rev-vdW-DF2 gives adsorbed PF on Co(0001) a net Bader charge on the adsorbate of -0.18 e, a work function change on adsorption (one adsorbate per 0.85 nm²) of 0.14 eV and a highest harmonic wavenumber of the adsorbate of 801 cm-1.

ωB97M-V/C-PCM//B3LYP-D4 predicts that the aqueous cleavage of the Ge-O bond of GeH(GeH3)2-OH (a cluster model of germanium) by HF with H3O⁺ (3 additional explicit water molecules, 1 M preassociated etchant, associative pathway) (remark: this method missed its lab check) has a Gibbs energy of the reactant complex relative to the separated reactants (25 °C) of 25.3 kJ/mol, a Gibbs energy of the intermediate relative to the separated reactants (adduct, 25 °C) of 11.6 kJ/mol and a Gibbs energy of the product complex relative to the separated reactants (25 °C) of 11.5 kJ/mol.

RPBE//r²SCAN+rVV10 predicts that the reaction SiH2Br2(g) → SiH2Br* + Br* (dissociative adsorption) at the two atoms of one dimer (bare Si and bare Si) on Cl-terminated Si(001)-2×1 (except at the reaction site) (slab area 2.36 nm² per cell) (remark: r2SCAN+rVV10 missed its lab check on barriers) has an activation barrier (from the adsorbed state) of 0.11 eV, a transition-state energy (relative to the separated reactants) of 0.11 eV and a reverse barrier of 1.35 eV.

transition-state theory on r²SCAN+rVV10 gives one HCl molecule in amorphous SiO<sub>2</sub> containing one OH for every six silicon atoms (simulated as Si<sub>36</sub>O<sub>75</sub>H<sub>6</sub>) (at the limiting aperture of a single model cell, centered 0.51 Å from the closest atom of the undeformed glass, with a nearest contact of 1.60 Å from diffusant H to network O) (remark: not checked against measurements; the glass is a bond-switching model; the top is approximate, as no saddle converged; uncertain by an order of magnitude or more; a real film may be far more permeable) a log10 of the permeability in mol/(m s Pa) (that cell's, dilute gas, 200 °C) of -23.3 and a log10 of the permeability in mol/(m s Pa) (that cell's, dilute gas, 400 °C) of -20.8.

PBEsol ΔSCF on r²SCAN+rVV10 geometries gives a C atom (bonded to O and Mo, and to Ti of the surface) of intact adsorbed Mo(CO)6 on bare TiN(100) (coverage 0.86 per nm²) (remark: not checked against measurements) a core-level C 1s binding-energy shift (relative to C bonded to O and Mo in gaseous hexacarbonylmolybdenum, after adding the adsorbate-free surface's work function) of -5.71 eV.

BEEF-vdW on rescaled rev-vdW-DF2 geometries predicts that Zn in place of one Si atom 4.5 Å below the Mo/Si-terminated tetragonal MoSi2(110) surface (remark: the same calculation in rev-vdW-DF2 missed its lab check on pure metals) has a substitution energy (Zn taken from solid Zn, Si returned to solid Si) of 1.26 eV.

RPBE predicts that bismuth at the coincidence-lattice interface of copper (111) with the nitrogen-terminated (0001) face of WC-type TaN (interfacial solute density of one atom per 0.66 nm², 4:3 surface cells in coincidence at 30°, TaN side strained by -0.6% and -0.6%) (remark: the same calculation in r2SCAN missed its lab check; an idealized interface, with no sites tried inside the TaN; the fracture surfaces are metastable) has a Rice-Wang change in the work of separation per solute atom (negative if embrittling) (solute on the TaN fracture surface) of -2.03 eV.

one-shot HSE06 on r²SCAN+rVV10 orbitals and geometries gives a free-standing (111) slab of polar orthorhombic (Pca21) ZrO<sub>2</sub> with 5 cation layers (polar axis along c, 1 O per surface replaced by 2 Cl each, per 46 Å² cell) (remark: not checked against measurements) an energy of the crystal that it was cut from relative to the bulk monoclinic (P21/c) phase of 62.4 meV per cation.

rev-vdW-DF2 with HSE06 band edges gives a Fe dopant on an Al site (FeAl) in ordered In<sub>0.75</sub>Al<sub>0.25</sub>As [P-43m] (ordered compound, μ<sub>i</sub> set to the pure elements) (remark: not checked against measurements) a formation energy with Fermi level in mid gap of 2.06 eV and a most stable charge with Fermi level in mid gap of 0.00 e.

HSE06 hybrid DFT gives an O vacancy near the interface of HfO2/SiO2 on Si0.75Ge0.25(001) strained to Si (0.3 Å into the Si0.75Ge0.25 from interface 1, the upper (001) face of Si0.75Ge0.25 against SiO2, total charge 0, reaction: among the atoms of Si-Si + HCl, a step that breaks Si-Si and O-H and forms Si-H and Si-H) (remark: one path at one site in one model; a more direct path may be much lower; not checked against measurements) a forward barrier of 1.95 eV.

transition-state theory on ωB97M-V//PBE0-D3(BJ) predicts that the gas-phase reaction SiH3(NEt2) + H2O → SiH3(OH) + HNEt2 (remark: not checked against measurements; the barrier from the reactants' complex may be much higher) has a log10 of the rate per molecule in s⁻¹ under 100 Pa of the co-reactant (200 °C) of -5.7, a log10 of the rate per molecule in s⁻¹ under 100 Pa of the co-reactant (300 °C) of -4.4 and a log10 of the rate per molecule in s⁻¹ under 100 Pa of the co-reactant (400 °C) of -3.5.

HSE06-D3//r²SCAN+rVV10 predicts that AlCl3 adsorbed on α-cristobalite SiO2(101) with 4.9 NH2 per nm² (coverage 0.61 per nm², intact) (remark: not checked against measurements; counts from the monomer, though the vapour can be largely dimers; the surface is metastable, as it has a lower form) has an adsorption energy (negative if bound) of -2.44 eV.